1. LiGaVO4 (space group #5): r2SCAN calculated Eg (direct) 0.77 eV
2. BaMgI4 (space group #121): HSE06 calculated Eg (direct) 4.55 eV